Formula	Space group	Theory	Remark	Result
AgZn8	C2/m	DFT-r2SCAN	-	first-neighbor distance r(Zn–Zn) 2.64 Å; NN Ag–Zn separation 2.72 Å
Ir1 Ni1	#12	DFT-r2SCAN	metallic, and in good metals electrons carry most of the heat	Pugh ratio (K/G) 2.06; longitudinal elastic wave velocity (vl) 5.40 km s⁻¹; speed of sound (transverse waves) 2.93 km s⁻¹; vm 3.27 km s⁻¹; θD 419 K; minimal lattice thermal conductivity (k_min) 1.2 W m⁻¹ K⁻¹
ZnCN3H6I3	#1	r²SCAN + SOC	-	r2SCAN+SOC band gap 2.97 eV
Bi2 Sn5 Y3	#65	r²SCAN+rVV10	-	imaginary part of the interband dielectric function at 0.5 eV 120; imaginary part of the interband dielectric function at 0.75 eV 75; imaginary part of the interband dielectric function at 1 eV 50; imaginary part of the interband dielectric function at 1.25 eV 38; imaginary part of the interband dielectric function at 1.5 eV 29; imaginary part of the interband dielectric function at 2 eV 23
C1 Ga1 Mn1 Ta1	#186	DFT-r2SCAN	-	density of states at the Fermi level with spin-orbit coupling 0.21 per eV per atom
Mg2AgAl3	R-3m	DFT-r2SCAN	-	bulk modulus B 74 GPa
As4 Pd7 Y3	#12	DFT-r2SCAN	-	NN Pd–As separation 2.50 Å; NN Y–Pd separation 2.97 Å; NN Y–As separation 2.99 Å
CsAlGeO4	Imm2	DFT-r2SCAN	-	NN Al–O separation 1.72 Å; NN Ge–O separation 1.72 Å; NN Cs–O separation 3.14 Å
Mg5Te4S	I-4m2	r²SCAN+rVV10	-	conduction-band effective mass parallel to the ab plane 0.30 m_e; conduction-band effective mass along c 0.34 m_e
Ca2 Pt3 Rh1 Si4	#115	DFT-r2SCAN	-	unscreened free-electron (Drude) plasma energy 4.20 eV; minimum Drude plasma frequency over polarization directions 1.89 eV; lowest plasmon frequency 18.00 eV; localized surface plasmon resonance quality factor −ε1/ε2 at 633 nm 0.33; solar absorptivity of the opaque material 38 %; light transmittance τv of a 10 nm layer 30 %
GaAl14Ge	Amm2	DFT-r2SCAN	-	shear modulus 27.7 GPa; tensile modulus 75.0 GPa; Poisson ratio 0.36; ρ 3.34 g/cm^3; bulk modulus B 86.5 GPa; AU 0.23
Ag2 C1 O1 Sc6	#225	DFT-r2SCAN	-	optical absorption per unit volume of a small spherical particle in water between 400 and 700 nm 17 μm²/μm³; optical absorption per unit volume of a small spherical particle in water between 700 and 1350 nm 6.7 μm²/μm³
As1 Br5 Ca4	#12	r²SCAN+rVV10 shifted to the HSE06 gap	-	long-wavelength limit of the optical refractive index n∞ 1.98; electronic part of the relative permittivity (εel) 3.93; index of refraction at 589 nm 2.08; long-wavelength birefringence 0.037; optical anisotropy Δn (589 nm) 0.074; direct absorption onset at α = 1 μm⁻¹ 2.70 eV
Fe1 Gd1 Mn1 Si2	#119	DFT-r2SCAN	-	net magnetic moment μ 0.00 μB/atom
Hf6PdSn2	P-62m	DFT-r2SCAN	-	average volume per atom 21.2 A^3/atom
silver aluminum selenide	#166	r²SCAN + SOC	-	VB spin splitting 0.00 meV; valence-band spin-splitting coefficient α 0.00 eV Å; conduction-band spin splitting 0.00 meV; conduction-band spin-splitting coefficient α 0.00 eV Å